Simulation summary

KBaPtAlTe$_{4}$ in I4/mcm was studied in a learned potential, on a structure that the potential relaxed and DFT didn't, where its volume by a learned potential, on a structure that it relaxed and DFT didn't equals 30.64 Å³ per atom, its formation energy by a learned potential, on a structure that it relaxed and DFT didn't equals -1.010 eV per atom and its energy above rivals by a learned potential, on a structure that it relaxed and DFT didn't equals 114 meV per atom. Within a learned potential, on a structure that the potential relaxed and DFT didn't, Sc$_{2}$Hf$_{2}$C$_{2}$SBr in P$\bar{6}$m2 is found to have a volume by a learned potential, on a structure that it relaxed and DFT didn't of 15.54 Å³ per atom, a formation energy by a learned potential, on a structure that it relaxed and DFT didn't of -1.357 eV per atom and an energy above rivals by a learned potential, on a structure that it relaxed and DFT didn't of 96 meV per atom.